First-principles data

HSE run on Zr_Co at the CoSi₂(001)/Si(001) interface with 0.5 ML Co, impurity sheet density 1.69×10¹⁴ cm⁻² (remark: another sort of site lies lower; the contact is strongly strained; a lone dopant may differ; an idealized interface; the same calculation in r2SCAN failed its lab check) finished: E(solute at interface) − E(solute in bulk CoSi₂) = -2.05 eV
r²SCAN run on Ti dopant on the interfacial Ni site of the NiSi(001)/Si(001) contact, impurity sheet density 1.12×10¹⁴ cm⁻² (remark: the contact is strongly strained; an idealized interface; this method failed its lab check) finished: E(solute at interface) − E(solute in bulk NiSi) = -1.86 eV
HSE run on aluminum contact on germanium, Al(001) on Ge(001), with interstitial oxygen at the interface, impurity sheet density 1.55×10¹⁴ cm⁻² (remark: an idealized interface; the same calculation in r2SCAN failed its lab check) finished: E_seg (from bulk Ge) = -2.40 eV, E_seg (from bulk Al) = -0.03 eV, transfer energy from bulk Ge to bulk Al = -2.38 eV, n-SBH shift relative to the undoped interface = 0.02 eV
r²SCAN run on interfacial Ga_Ge or Ga_Si defect in the Ge/Si(001) heterostructure, impurity sheet density 0.84×10¹⁴ cm⁻² finished: E_seg (from bulk Si) = -0.46 eV, E_seg (from bulk Ge) = 0.11 eV
HSE run on (0001)-oriented Y₃Si₅ contact on (111)-oriented silicon, with arsenic substituted for silicon at the interface, impurity sheet density 1.3×10¹⁴ cm⁻² (remark: a lone dopant may differ; an idealized interface; the same calculation in r2SCAN failed its lab check) finished: E_seg (from bulk Si) = -0.87 eV, E(solute at interface) − E(solute in bulk Y₃Si₅) = 0.56 eV, energy to move the dopant from the silicon interior to the Y₃Si₅ interior = -1.43 eV, n-SBH shift relative to the undoped interface = -0.01 eV
r²SCAN run on nitrogen sitting on arsenic or phosphorus sites where the In₀.₅Ga₀.₅P layer meets the underlying GaAs(001), impurity sheet density 1.56×10¹⁴ cm⁻² finished: E(solute at interface) − E(solute in bulk GaAs) = -0.25 eV, E(solute at interface) − E(solute in bulk In₀.₅Ga₀.₅P) = -0.01 eV, partitioning energy (bulk In₀.₅Ga₀.₅P minus bulk GaAs) = -0.25 eV, shift of the VBO and CBO (In₀.₅Ga₀.₅P − GaAs) = 0.01 eV
r²SCAN run on B-for-Ge/Si substitution at the NiSi₀.₅Ge₀.₅(010)/Si₀.₅Ge₀.₅(001) heterointerface, impurity sheet density 0.81×10¹⁴ cm⁻² (remark: an idealized interface; this method failed its lab check) finished: E(solute at interface) − E(solute in bulk Si₀.₅Ge₀.₅) = -0.84 eV, E(solute at interface) − E(solute in bulk NiSi₀.₅Ge₀.₅) = -0.96 eV
r²SCAN run on Fe impurity on the Ga site at the Au(001)/β-Ga₂O₃(100) interface, impurity sheet density 2.83×10¹⁴ cm⁻² (remark: an idealized interface; this method failed its lab check on Si and Ge) finished: segregation energy E_seg from the β-Ga₂O₃ bulk to the interface = -0.23 eV, n-SBH shift relative to the undoped interface = 0.31 eV